Computed values

Formula  Space group  Case  Functional  Result  experiment
InSc2AlN4  #115  +1.5% biaxial strain in the (001) plane  GW (G0W0@PBE)  calculated minimum vertical band gap 2.771 eV  -
Ga2Al4As3Sb3  Cm  -0.75% biaxial strain in the (100) plane  GGA-PBEsol  lattice parameter a 18.25 angstrom; cell length b 4.155 angstrom; lattice parameter c 8.323 angstrom; mass per unit volume 4.524 g/cm³; average nearest-neighbour interatomic distance 2.501 angstrom; shortest Sb nearest-neighbour distance 2.599 angstrom  -
ahrensite (iron orthosilicate)  -  -  GGA-PBE  mass per unit volume 4.808 g/cm³; average nearest-neighbour interatomic distance 1.798 angstrom; lattice parameter a 8.257 angstrom; mean distance between the iron site and the 6 closest atoms 2.140 angstrom  density 4.85 g/cm³ (spinel), a = 8.234 Å (ringwoodite (spinel), synthetic)
SrAl4  #139  -1.5% uniaxial strain along [001]  GGA-PBE  mean lateral strain ε_lat 0.440 %  -